Simulation summary

cubic Al3Sc (Pm-3m), H bound to the Al vacancy, hydrogen with 1 Al and 2 Sc in its coordination shell
functional: PBEsol on rescaled r²SCAN geometries
remark: not checked against measurements
binding energy of interstitial H to the vacancy (positive if they attract, without zero-point energy): 0.60 eV
binding energy of interstitial H to the vacancy (positive if they attract, with zero-point energy from r2SCAN): 0.62 eV

3C-SiC (F-43m), O on C's site, in its lowest form at each charge
functional: HSE06
remark: not checked against measurements
transition level above valence band (+2/+1): 1.97 eV
pressure coefficient of the transition level's height above the valence band (+2/+1): 3 meV/GPa
pressure coefficient of the transition level's depth below the conduction band (+2/+1): -5 meV/GPa

tetragonal Sc2BC2 (I4/mmm), structure optimized with r2SCAN
functional: PBEsol
product ρλ of resistivity and mean free path (constant mean free path, along a): 19.8 ×10⁻¹⁶ Ω m²
product ρλ of resistivity and mean free path (constant mean free path, along c): 10.2 ×10⁻¹⁶ Ω m²
product ρλ of resistivity and mean free path (constant mean free path, from the conductivity's mean over directions): 15.1 ×10⁻¹⁶ Ω m²

clean rutile TiO2(110) surface, top Ti atom (originally bonded to 5 O) carrying 2 tfac (the surface has 2 H on its O atoms; tfac = trifluoroacetylacetonate), surface unit cell of 1.15 nm²
functional: r²SCAN+rVV10
remark: a state may be metastable; sensitive to the slab's thickness
Bader charge of the Ti atom: 2.38 e
total Bader charge of the ligands: -1.35 e
outward displacement of the Ti atom: 0.98 Å
length of the Ti atom's shortest bond to the surface: 1.93 Å
number of the Ti atom's remaining bonds to the surface: 4